{"formula": "interstitial Ir in amorphous W64B20N16", "case": "inserted into the largest voids, then relaxed, average over sites", "xc": "RPBE on r²SCAN geometries", "remark": "the same calculation in r2SCAN missed its lab check; a learned potential made the glass; other atoms move most in some hops; single hops understate the barrier to diffusion", "lowest hopping barrier (single jump) [eV]": 2.01, "solution energy at the easiest hop's saddle against bulk Ir [eV]": 2.19}
{"formula": "interstitial Ti in amorphous Ru70Ta30", "case": "inserted into the largest voids, then relaxed, average over sites", "xc": "RPBE on r²SCAN geometries", "remark": "the same calculation in r2SCAN missed its lab check; a learned potential made the glass; some hops end in hardly any well; single hops understate the barrier to diffusion", "lowest hopping barrier (single jump) [eV]": 1.55}
{"formula": "interstitial W in amorphous WSi2", "case": "inserted into the largest voids, then relaxed, average over sites", "xc": "RPBE on r²SCAN geometries", "remark": "the same calculation in r2SCAN missed its lab check; a learned potential made the glass; the glass settled further at some sites; single hops understate the barrier to diffusion", "lowest hopping barrier (single jump) [eV]": 1.15, "solution energy at the easiest hop's saddle against bulk W [eV]": 1.31}
{"formula": "interstitial Ta in amorphous TaN", "case": "inserted into the largest voids, then relaxed, average over sites", "xc": "r2SCAN", "remark": "this method missed its lab check; a learned potential made the glass; other atoms move most in some hops; single hops understate the barrier to diffusion", "lowest hopping barrier (single jump) [eV]": 1.91, "solution energy at the easiest hop's saddle against bulk Ta [eV]": 2.27}
{"formula": "interstitial Na in amorphous W2C", "case": "inserted into the largest voids, then relaxed, average over sites", "xc": "PBEsol on r²SCAN geometries", "remark": "the same calculation in r2SCAN missed its lab check; a learned potential made the glass; the glass settled further at some sites; single hops understate the barrier to diffusion", "lowest hopping barrier (single jump) [eV]": 2.28, "solution energy at the easiest hop's saddle against bulk Na [eV]": 4.84}
{"formula": "interstitial Au in amorphous Ta36Si14N50", "case": "inserted into the largest voids, then relaxed, average over sites", "xc": "RPBE on r²SCAN geometries", "remark": "the same calculation in r2SCAN missed its lab check; a learned potential made the glass; the glass settled further at some sites; other atoms move most in some hops; single hops understate the barrier to diffusion", "lowest hopping barrier (single jump) [eV]": 1.22, "solution energy at the easiest hop's saddle against bulk Au [eV]": 2.64}
{"formula": "interstitial Cu in amorphous Ru50Ti50", "case": "inserted into the largest voids, then relaxed, average over sites", "xc": "r2SCAN", "remark": "this method missed its lab check; a learned potential made the glass; some hops don't start from their lowest state; the glass settled further at some sites; single hops understate the barrier to diffusion", "lowest hopping barrier (single jump) [eV]": 0.91}
{"formula": "interstitial Si in amorphous Ru70Ta30", "case": "inserted into the largest voids, then relaxed, average over sites", "xc": "PBEsol on r²SCAN geometries", "remark": "the same calculation in r2SCAN missed its lab check; a learned potential made the glass; other atoms move most in some hops; single hops understate the barrier to diffusion", "lowest hopping barrier (single jump) [eV]": 1.13}